{"compound": "ZrCuAl", "space_group": "Imma, no. 74", "method": "DFT-PBEsol", "remark": "doubtful: two programs disagree under PBEsol", "density of states N(E) averaged over approximately EF ± 0.2 eV [states/eV per atom]": 0.946, "max. atomic spin moment ms [Bohr magnetons]": 0.384}
{"compound": "NpOSe", "space_group": "P4/nmm", "method": "TASK", "remark": "doubtful", "density of states N(E) averaged over approximately EF ± 0.2 eV [states/eV per atom]": 0.902, "near-EF spin polarization [%]": 99.01}
{"compound": "Mn₃Pb", "space_group": "P6₃/mmc, no. 194", "system": "at 2 GPa", "method": "PBEsol+SOC", "density of states N(E) averaged over approximately EF ± 0.2 eV [states/eV per atom]": 1.031, "max. atomic spin moment ms [Bohr magnetons]": 3.437, "maximum on-site orbital magnetic moment (absolute value) [Bohr magnetons]": 0.019}
{"compound": "ordered LaNi₂Ga₀.₅Al₁.₅", "space_group": "P4̄m2, no. 115", "method": "DFT-r2SCAN", "density of states N(E) averaged over approximately EF ± 0.2 eV [states/eV per atom]": 0.778}
{"compound": "Sr₄AuZn₃", "space_group": "Pmm2, no. 25", "method": "r2SCAN+D4+SOC", "density of states N(E) averaged over approximately EF ± 0.2 eV [states/eV per atom]": 0.731}
{"compound": "Ni5Si", "space_group": "Cmmm", "method": "OFR2", "density of states N(E) averaged over approximately EF ± 0.2 eV [states/eV per atom]": 1.006, "near-EF spin polarization [%]": -40.06, "max. atomic spin moment ms [Bohr magnetons]": 0.268}
{"compound": "Ag₂Cu₇", "space_group": "Immm, no. 71", "method": "HSEsol", "density of states N(E) averaged over approximately EF ± 0.2 eV [states/eV per atom]": 0.254}
{"compound": "Mn6CAs2", "space_group": "P-31m", "system": "at 10 GPa", "method": "DFT (LDA)", "density of states N(E) averaged over approximately EF ± 0.2 eV [states/eV per atom]": 1.242, "max. atomic spin moment ms [Bohr magnetons]": 0.000}